When the reaction O-[C3H9Si]* + WCl5 → O-WCl4* + [C3H9Si]Cl at a full inhibitor layer of (dimethylamino)trimethylsilane (bound by SiMe3(NMe2) + H* → SiC3H9* + C2H7N; 2.8 per nm²) on amorphous SiO2 with 4.1 OH/nm² (surface cell area 1.45 nm², p = 10 Pa) is calculated with transition-state theory on r²SCAN+rVV10 (remark: not checked against measurements; one patch of a glass that a learned potential made; the slab has a lower form; with estimated vibrations), the Arrhenius activation energy of the reaction from the adsorbed state at 400 °C is 1.91 eV, the log10 A (s⁻¹), reaction from the adsorbed state, 400 °C is 12.6, the base-10 logarithm of the unimolecular rate constant from the adsorbed state in s⁻¹ at 400 °C is -1.7, the log10 of the reverse rate constant in s⁻¹ at 400 °C is 6.3 and the log10 of the reactive sticking probability at 400 °C is -15.2.